DFT results

Task: estimate the PET-OMat-S (machine-learned potential) result for Cu4Ni2SbSn7 in Pm, #6.
Answer: elastic Debye temperature 225.3 K

Q: What does SCAN give for CsCl-type AlPd?
A: The density of states within about 0.4 eV of the Fermi level is 0.303 states/eV per atom.

Task: estimate the optB86b-vdW result for a Ni dopant on an Au site (12-fold site) in AgAu6 in P4/mmm, #123 (1 in 24).
Answer: density of states within about 0.4 eV of the Fermi level 0.386 states/eV per atom

Task: estimate the PET-MAD-S 1.6 (machine-learned potential) result for SbSeTi in Immm, #71.
Answer: volume 21 Å³ per atom

Q: What does WC give for the (110) facet of Ca2O6RhRu in C2/m, #12 (5.9 Å film)?
A: The work function is 4.7 eV.

Q: What does MEAM (force field) give for the (100) facet of Co2Ni in I4/mmm, #139 (4.9 Å film)?
A: The surface energy is 2.1 J/m².

Task: estimate the r2SCAN result for a vanadium dopant on a Sn site in IrSn2 in Fm-3m, #225 (1 in 16) (remark: doubtful).
Answer: substitution energy -0.2 eV

Q: What does HSE06 give for Ca substituting for Sr in Sr2Al3Sn in R-3m (1 in 8) (remark: doubtful: it includes the strain energy of another functional's geometry)?
A: The substitution energy is 0.0 eV.

Q: What does SevenNet-l3i5+D3(BJ) (machine-learned potential) give for a neutral Al vacancy (site 1 of 2) in Ga2AlAs3 in R3 (48-atom cell, from the pure elements)?
A: The defect formation energy is 2.4 eV.

Task: estimate the PBEsol+SOC result for Ba2CoN2 in I4/mmm, #139.
Answer: net moment 0.2 μB per atom

Task: estimate the r2SCAN+D3(BJ) result for a Te dopant on a S site in germanium(IV) sulfide in P4_2/nmc, #137 (1 in 16).
Answer: calculated widest gap near the Fermi level 0.656 eV and calculated gap between filled and empty levels 0.656 eV
Experimentally, undoped GeS2 (amorphous) has an optical gap of 3.07 eV.

Task: estimate the PBEsol result for a Fe dopant on a Co site in CoMn6Pt in P4/mmm, #123 (1 in 4) (remark: doubtful).
Answer: lattice constant a 3.579 Å, lattice constant c 7.082 Å, mean distance from the doped site to its 12 nearest neighbours 2.475 Å and change in volume per atom -0.065 %